Q: What does HSE06+D3 give for GaGeSe (space group R-3m)?
A: The volume is 24.5 Å³/atom.

Q: What does CHGNet 0.3.0 (machine-learned potential) give for Lu2VBiO8 (space group I-4)?
A: The volume is 12.4 Å³/atom.

Task: estimate the HSE03 result for Mg2AlNb6C3 (space group Cm).
Answer: volume 15.3 Å³/atom

Q: What does DFT-PBEsol give for Bi2Mg2NaRb (space group P4mm)?
A: The volume is 32.9 Å³/atom.

Q: What does r2SCAN+D3(BJ) give for RhKSe2 (space group R3m)?
A: The volume is 22.5 Å³/atom.

Task: estimate the PET-OMat-S (machine-learned potential) result for Co2YLa (space group Amm2).
Answer: volume 21.5 Å³/atom

Q: What does SevenNet-0 (machine-learned potential) give for Co5Cr2V (space group I4/mmm)?
A: The volume is 11.1 Å³/atom.

Q: What does DFT-PBEsol give for TiSi2O6 (space group Cc)?
A: The volume is 15.8 Å³/atom.

Task: estimate the DFT-r2SCAN result for Os2TiMg (space group Cmmm).
Answer: volume 14.8 Å³/atom

Q: What does DFT-PBEsol give for Ba4TeSe3 (space group Im-3m)?
A: The volume is 31.9 Å³/atom.

Task: estimate the DFT-r2SCAN result for Cd4ZnS4Se (space group Imm2).
Answer: volume 24.8 Å³/atom

Q: What does SevenNet-l3i5 (machine-learned potential) give for BaAg2VSeS3 (space group P1) (remark: doubtful: the cells may differ in a second way, such as a distortion that only some of them made, so their differences needn't come from the stated change)?
A: The volume is 25.5 Å³/atom.